Computed values

Formula & Case & Functional & Remark & Result \\
\hline
parallel bilayer of GaSe-type AlS on GaS in AbbA CaaC stacking & stacking listed bottom to top, anions in uppercase, layers strained to a common in-plane lattice constant & optB86b-vdW & not checked against measurements & relative energy with respect to AbbA BccB stacking -0.44 meV per unit cell; vdW gap d_vdW (atomic plane to atomic plane) 3.151 Å; electrostatic potential difference (vacuum above minus vacuum below) 29.3 mV; interlayer shear mode frequency in the rigid-layer approximation 18.5 1/cm; rigid-layer breathing mode frequency 35.7 1/cm \\
amorphous-phase TiSi2O6 & reaction Si-O + H2O → Si-OH + H-O of one molecule with one Si-O bond, scission of a representative 1.61 Å bond, with 4 O around the attacked silicon and 2 Si subtending 155° at the leaving oxygen & r²SCAN+rVV10 & this method missed its lab check on reaction energies; a learned potential made the glass; other bonds change too; the search is unsure in glasses with a metal & product-state energy with the free molecule plus empty glass as the zero of energy (negative = more stable) -0.19 eV \\